Formula	System	Functional	Remark	Result
wurtzite AlN with Zn on 25% of the cation sites and Ge on 25% of the cation sites	stress-free, one quasi-random Al24Zn12Ge12N48 cell, lowest unconstrained path found for polarization reversal in 48 formula units	r2SCAN	not checked against measurements	energy barrier to polarisation reversal, ΔEb 100.8 meV per formula unit
wurtzite Zn0.67Mg0.33O with Zr on 2.08% of the cation sites and compensating vacancies on 2.08% of the cation sites	stress-free, one quasi-random Zn30Mg16ZrO48 cell, uniform polarization reversal through the layered hexagonal structure	r2SCAN+rVV10	not checked against measurements	energy barrier to polarisation reversal, ΔEb 25.8 meV per formula unit; energy of the polarization-reversed state with respect to the starting state, for a fixed dopant arrangement 2.1 meV per formula unit; half the switched polarization along c 71.4 μC/cm²
sodium- and boron-codoped wurtzite ZnO, with 4.17% and 4.17% of cation sites occupied, respectively	stress-free, one quasi-random Zn44Na2B2O48 cell, lowest unconstrained path found for polarization reversal in 48 formula units	r2SCAN+rVV10	not checked against measurements	energy barrier to polarisation reversal, ΔEb 56.6 meV per formula unit
polar orthorhombic (Pca21) HfO2 with Al on 6.25% of the cation sites and Mo on 3.12% of the cation sites	stress-free, one quasi-random Hf29Al2MoO64 cell, uniform polarization reversal with oxygen crossing the cation planes, through Pbcm	r2SCAN+rVV10	not checked against measurements	energy barrier to polarisation reversal, ΔEb 159.7 meV per formula unit; energy of the polarization-reversed state with respect to the starting state, for a fixed dopant arrangement 10.6 meV per formula unit; half the switched polarization along c 76.9 μC/cm²
Pca2_1 HfO2 with 12.5 cat.% La filling consecutive cation layers one by one along the a axis and compensating V_O on 3.12% of O sites	stress-free, Hf28La4O62 cell, uniform polarization reversal with the polar and spacer layers swapping roles	r2SCAN+rVV10	not checked against measurements	energy barrier to polarisation reversal, ΔEb 80.0 meV per formula unit; energy of the polarization-reversed state with respect to the starting state, for a fixed dopant arrangement 48.1 meV per formula unit; half the switched polarization along c 43.7 μC/cm²
oxygen-doped wurtzite AlN (6.25% of the anion sites) with 2.08% compensating cation vacancies	(0001) film at +2% biaxial strain, Al47N45O3 cell, lowest unconstrained path found for polarization reversal in 48 formula units	r2SCAN	not checked against measurements	energy barrier to polarisation reversal, ΔEb 72.2 meV per formula unit
polar orthorhombic (Pca21) Hf0.5Zr0.5O2 with Ce on 6.25% of the cation sites	(001) film at +3% biaxial strain, one quasi-random Hf15Zr15Ce2O64 cell, uniform polarization reversal with oxygen crossing the cation planes, through Pbcm	HSE06 on r2SCAN+rVV10 geometries	not checked against measurements	energy barrier to polarisation reversal, ΔEb 204.0 meV per formula unit
magnesium- and silicon-codoped wurtzite AlN, with 8.33% and 8.33% of cation sites occupied, respectively	(0001) film at -3% biaxial strain, one quasi-random Al40Mg4Si4N48 cell, lowest unconstrained path found for polarization reversal in 48 formula units	HSE06 on r2SCAN+rVV10 geometries	not checked against measurements	energy barrier to polarisation reversal, ΔEb 89.0 meV per formula unit
polar Pca2₁ phase of HfO2 with 6.25 cat.% Gd and compensating vacancies on 1.56% of O sites	(111) film at 0% biaxial strain, one quasi-random Hf30Gd2O63 cell, uniform polarization reversal with the polar and spacer layers swapping roles	LDA	not checked against measurements	energy barrier to polarisation reversal, ΔEb 58.9 meV per formula unit; energy of the polarization-reversed state with respect to the starting state, for a fixed dopant arrangement 19.6 meV per formula unit; half the switched polarization along c 51.2 μC/cm²
polar orthorhombic (Pca21) Hf0.5Zr0.5O2 with Ba on 3.12% of the cation sites and compensating vacancies on 1.56% of the O sites	(001) film at +3% biaxial strain, one quasi-random Zr16Hf15BaO63 cell, uniform polarization reversal with oxygen crossing the cation planes, through Pbcm	PBEsol	not checked against measurements	energy barrier to polarisation reversal, ΔEb 156.3 meV per formula unit; energy of the polarization-reversed state with respect to the starting state, for a fixed dopant arrangement 1.1 meV per formula unit; half the switched polarization along c 71.1 μC/cm²
polar orthorhombic (Pca21) ZrO2 with Mg on 3.12% of the cation sites and Nb on 6.25% of the cation sites	stress-free, one quasi-random Zr29Nb2MgO64 cell, uniform polarization reversal through the tetragonal structure	PBEsol	not checked against measurements	energy barrier to polarisation reversal, ΔEb 35.6 meV per formula unit; energy of the polarization-reversed state with respect to the starting state, for a fixed dopant arrangement -0.4 meV per formula unit; half the switched polarization along c 54.3 μC/cm²
polar Pca2₁ phase of Hf0.5Zr0.5O2 with 12.5 cat.% Sc and compensating vacancies on 3.12% of O sites	(111) film at +2% biaxial strain, one quasi-random Hf14Zr14Sc4O62 cell, uniform polarization reversal with the polar and spacer layers swapping roles	PBEsol	not checked against measurements; the polar phase is strongly distorted	energy barrier to polarisation reversal, ΔEb 21.1 meV per formula unit; energy of the polarization-reversed state with respect to the starting state, for a fixed dopant arrangement 15.4 meV per formula unit; half the switched polarization along c 34.8 μC/cm²
polar orthorhombic (Pca21) HfO2 with Sn on 6.25% of the cation sites	(111) film at 0% biaxial strain, one quasi-random Hf30Sn2O64 cell, lowest unconstrained path found for polarization reversal in 32 formula units	r2SCAN	not checked against measurements	energy barrier to polarisation reversal, ΔEb 55.9 meV per formula unit
Ti-doped polar orthorhombic Hf0.75Zr0.25O2 (Pca2₁) with Ti on 3.12% of cation sites	stress-free, one quasi-random Hf23Zr8TiO64 cell, uniform polarization reversal with oxygen crossing the cation planes, through Pbcm	LDA	not checked against measurements	energy barrier to polarisation reversal, ΔEb 149.0 meV per formula unit; energy of the polarization-reversed state with respect to the starting state, for a fixed dopant arrangement -0.4 meV per formula unit; half the switched polarization along c 67.1 μC/cm²
polar orthorhombic (Pca2_1) HfO2, Y on 6.25% of cation sites, Gd on 6.25% of cation sites, compensating O vacancies on 3.12% of O sites	stress-free, one quasi-random Hf28Y2Gd2O62 cell, uniform polarization reversal with oxygen crossing the cation planes, through Pbcm	LDA	not checked against measurements	energy barrier to polarisation reversal, ΔEb 177.1 meV per formula unit; energy of the polarization-reversed state with respect to the starting state, for a fixed dopant arrangement 21.1 meV per formula unit; half the switched polarization along c 70.3 μC/cm²
calcium- and zirconium-codoped wurtzite AlN, with 8.33% and 8.33% of cation sites occupied, respectively	(0001) film at +1% biaxial strain, one quasi-random Al40Ca4Zr4N48 cell, uniform polarization reversal through the layered hexagonal structure	PBEsol	not checked against measurements	energy barrier to polarisation reversal, ΔEb 256.0 meV per formula unit; energy of the polarization-reversed state with respect to the starting state, for a fixed dopant arrangement 12.5 meV per formula unit; half the switched polarization along c 115.2 μC/cm²
indium- and lutetium-codoped wurtzite AlN, with 4.17% and 4.17% of cation sites occupied, respectively	stress-free, one quasi-random Al44In2Lu2N48 cell, uniform polarization reversal through the layered hexagonal structure	r2SCAN+rVV10	not checked against measurements	energy barrier to polarisation reversal, ΔEb 234.5 meV per formula unit; energy of the polarization-reversed state with respect to the starting state, for a fixed dopant arrangement 2.1 meV per formula unit; half the switched polarization along c 130.5 μC/cm²
polar Pca2₁ phase of Hf0.25Zr0.75O2 with 6.25 cat.% Mg and compensating vacancies on 3.12% of O sites	stress-free, one quasi-random Zr23Hf7Mg2O62 cell, uniform polarization reversal through the tetragonal structure	PBEsol	not checked against measurements	energy barrier to polarisation reversal, ΔEb 23.3 meV per formula unit; energy of the polarization-reversed state with respect to the starting state, for a fixed dopant arrangement 5.1 meV per formula unit; half the switched polarization along c 46.0 μC/cm²
lithium- and hafnium-codoped wurtzite AlN, with 4.17% and 8.33% of cation sites occupied, respectively	stress-free, one quasi-random Al42Hf4Li2N48 cell, lowest unconstrained path found for polarization reversal in 48 formula units	LDA	not checked against measurements	energy barrier to polarisation reversal, ΔEb 73.3 meV per formula unit
zinc- and titanium-codoped wurtzite AlN, with 8.33% and 8.33% of cation sites occupied, respectively	(0001) film at 0% biaxial strain, one quasi-random Al40Zn4Ti4N48 cell, uniform polarization reversal through the layered hexagonal structure	r2SCAN	not checked against measurements	energy barrier to polarisation reversal, ΔEb 361.5 meV per formula unit; energy of the polarization-reversed state with respect to the starting state, for a fixed dopant arrangement 3.8 meV per formula unit; half the switched polarization along c 130.4 μC/cm²
lithium- and titanium-codoped wurtzite AlN, with 2.08% and 4.17% of cation sites occupied, respectively	stress-free, one quasi-random Al45Ti2LiN48 cell, uniform polarization reversal through the layered hexagonal structure	HSE06 on r2SCAN+rVV10 geometries	not checked against measurements	energy barrier to polarisation reversal, ΔEb 175.1 meV per formula unit
beryllium- and germanium-codoped wurtzite AlN, with 25% and 25% of cation sites occupied, respectively	stress-free, one quasi-random Al24Be12Ge12N48 cell, lowest unconstrained path found for polarization reversal in 48 formula units	r2SCAN	not checked against measurements	energy barrier to polarisation reversal, ΔEb 87.4 meV per formula unit
polar orthorhombic (Pca21) HfO2 with Be on 3.12% of the cation sites and compensating vacancies on 1.56% of the O sites	(111) film at 0% biaxial strain, one quasi-random Hf31BeO63 cell, uniform polarization reversal with the polar and spacer layers swapping roles	r2SCAN	not checked against measurements; another path to the same state is lower	energy barrier to polarisation reversal, ΔEb 73.6 meV per formula unit
polar Pca2₁ phase of ZrO2 with 6.25 cat.% La and compensating vacancies on 1.56% of O sites	(001) film at 0% biaxial strain, one quasi-random Zr30La2O63 cell, uniform polarization reversal with oxygen crossing the cation planes, through Pbcm	HSE06 on r2SCAN+rVV10 geometries	not checked against measurements	energy barrier to polarisation reversal, ΔEb 155.7 meV per formula unit